Calculations on Ag2CuSbSe4 in I-4 with DFT-r2SCAN yield a ρ_calc of 5.765 g cm⁻³, a mean nearest-neighbour distance of 2.479 Å, a unit cell dimension a of 6.024 Å, a unit-cell parameter c of 11.38 Å and an avg. NN distance at the Sb site (4 neighbors) of 2.559 Å. With DFT-r2SCAN, we obtain for Sc₆AlN₇ in I4/mmm (remark: without LO-TO splitting) a highest optical phonon frequency at Γ of 810 cm-1. Calculations on Ga₃BP₄ in Pmm2 with DFT-r2SCAN (remark: without LO-TO splitting) yield a highest optical phonon frequency at Γ of 653 cm-1. With DFT-PBEsol, we obtain for Cu3In in Pm-3m a formation energy per atom of 0.02 eV per atom. With DFT-HSE06, we obtain for Au₂CuSbSe₄ in I4̄2m a mean density of states in a window of roughly ±0.2 eV centred on E_F of 0.042 states/eV per atom. Calculations on AgGeP in R3m (at the lattice parameters of AuGeP) with DFT-r2SCAN yield a calculated band gap E_g of 0.90 eV. With HSE12s, we obtain for 15R-ZnS in R3m (+3.6% uniaxial strain along [11-20], other dimensions held) a calculated band gap E_g of 3.39 eV. Measurements on unstrained ZnS (β (cubic)) find a band gap of 3.6 eV (direct). With PET-OMat-S (machine-learned potential), we obtain for SnPbSi₂O₈ in Cmmm (remark: without LO-TO splitting) a highest optical phonon frequency at Γ of 763 cm-1.